Calculated properties

At the OFR2 level, gallium tantalate (GaTaO4) (Pnc2, no. 30) (remark: doubtful: it includes the strain energy of another functional's geometry) shows a formation energy of -2.50 eV per atom.

At the PET-OMAD-S (machine-learned potential) level, a freestanding sheet of Sn2Te3 (R-3m, no. 166) (1 monolayer) (remark: doubtful: it includes the strain energy of another functional's geometry) shows a formation energy of -0.18 eV per atom.

According to r2SCAN+rVV10, Bi2FeF8 (C2/m, no. 12) (remark: doubtful: it includes the strain energy of another functional's geometry) has a formation energy of -2.55 eV per atom.

According to rev-vdW-DF2, VHgO3 (P-1, no. 2) has a formation energy of -1.85 eV per atom.

At the HSE06 level, NbTa3Li3CsS12 (R-3, no. 148) shows a formation energy of -1.01 eV per atom.

At the optB88-vdW level, RhIr2Fe (I-4m2, no. 119) (remark: doubtful: it includes the strain energy of another functional's geometry) shows a formation energy of -0.06 eV per atom.

At the PBEsol level, In5Ag (Cmmm, no. 65) shows a formation energy of 0.03 eV per atom.

At the PBEsol level, GaAgSO (I2_12_12_1, no. 24) shows a formation energy of -0.85 eV per atom.

According to LDA, Ag2Au2La (I4/mmm, no. 139) (remark: doubtful: it includes the strain energy of another functional's geometry) has a formation energy of -0.39 eV per atom.

According to r2SCAN+rVV10, AlGa7P4As4 (P3m1, no. 156) (remark: doubtful: it includes the strain energy of another functional's geometry) has a formation energy of -0.47 eV per atom.

At the r2SCAN+D3(BJ) level, Pt3TiS3Te4Se (Cm, no. 8) shows a formation energy of -0.59 eV per atom.

According to r2SCAN-L, SnSiGe2C (Cm) (remark: doubtful: it includes the strain energy of another functional's geometry) has a formation energy of 0.47 eV per atom.

At the r2SCAN+D3(BJ)-ATM level, La8Sb3As2S3 (C2/m) shows a formation energy of -1.94 eV per atom.

According to BEEF-vdW, NiPdCo3 (Cmcm, no. 63) (remark: doubtful: it includes the strain energy of another functional's geometry) has a formation energy of 0.07 eV per atom.

At the PBEsol level, Ga3AlCo2Ir4Hf2Ti4 (Fmm2, no. 42) shows a formation energy of -0.62 eV per atom.

At the rSCAN level, Sn3GeO8 (Immm) (remark: doubtful: it includes the strain energy of another functional's geometry) shows a formation energy of -1.91 eV per atom.

According to PET-OMat-S (machine-learned potential), La3Al4Ge2 (C2/m) has a formation energy of -0.64 eV per atom.

According to HSE06, Sc2PBi (P6_3/mmc, no. 194) (remark: doubtful: it includes the strain energy of another functional's geometry) has a formation energy of -1.26 eV per atom.

According to HSE06, NiCs2Br5 (I4mm, no. 107) (remark: doubtful: it includes the strain energy of another functional's geometry) has a formation energy of -1.33 eV per atom.

At the r2SCAN level, Ba3Zn4Ge2 (C2/m) shows a formation energy of -0.44 eV per atom.

According to r2SCAN-L, Mg4AgGa5 (P4/mmm) (remark: doubtful: it includes the strain energy of another functional's geometry) has a formation energy of -0.07 eV per atom.

According to r2SCAN, TiMo3Ga2C2 (P3m1) has a formation energy of -0.38 eV per atom.

According to optB88-vdW, CrCo5 (Cm) (remark: doubtful: it includes the strain energy of another functional's geometry) has a formation energy of 0.05 eV per atom.

At the BEEF-vdW level, potassium metathioborate (KBS2) (R-3c, no. 167) (remark: doubtful: it includes the strain energy of another functional's geometry) shows a formation energy of -0.97 eV per atom.

According to SevenNet-0 (machine-learned potential), Co8TiZr3Sc4 (Pm-3m, no. 221) has a formation energy of -0.38 eV per atom.

According to r2SCAN+rVV10, Al3ZnSc2 (Pmm2, no. 25) (remark: doubtful: it includes the strain energy of another functional's geometry) has a formation energy of -0.51 eV per atom.

According to MACE-MPA-0 (machine-learned potential), Ag5Au6Ge (C2/m, no. 12) has a formation energy of -0.01 eV per atom.

According to OFR2, MgHf5Ir6 (Immm) (remark: doubtful: it includes the strain energy of another functional's geometry) has a formation energy of -0.91 eV per atom.

At the SevenNet-l3i5+D3(BJ) (machine-learned potential) level, Sn3SiGe2N8 (Cm) shows a formation energy of -0.14 eV per atom.

According to PET-OMat-S (machine-learned potential), Mg7HgS2Te6 (Pm) has a formation energy of -0.87 eV per atom.

According to LDA, GaRhFeZr (F-43m, no. 216) (remark: doubtful: it includes the strain energy of another functional's geometry) has a formation energy of -0.60 eV per atom.

At the PBEsol level, SnAuCu (F-43m, no. 216) shows a formation energy of -0.06 eV per atom.